Compound, Case, Method, Remark, "log10(net TOF / s⁻¹) at 150 °C, without competing reactions", "log10(net TOF / s⁻¹) at 250 °C, without competing reactions", "log10(net TOF / s⁻¹) at 350 °C, without competing reactions"
amorphous SiO2 surface bearing 4.1 OH groups per nm², "reaction O-H* + Ru(cymene)(chd) → O-Ru(chd)(cymene·H)* (Ru(cymene)(chd) = (1,3-cyclohexadiene)(p-cymene)ruthenium) at a full inhibitor layer of acetic acid (bound by AcOH + OH* → C2H3O2* + H2O; 3.4 per nm²), less one molecule per cell,, at a gas pressure of 10 Pa, in a 1.45 nm² simulation cell", transition-state theory on r²SCAN+rVV10, "not checked against measurements; an unconfirmed saddle; one patch of a glass that a learned potential made; the product can fall back, so it assumes a further step that takes 1 s; the slab has a lower form; with estimated vibrations", -19.1, -18.5, -18.2